Computed values

Crystal & Space group & Method & Mean distance from N to its nearest neighbour [Å] & Mean distance from P to its nearest neighbour [Å] \\
\hline
W₂PN₃ & Cm & GGA-PBEsol & 1.537 & 1.629 \\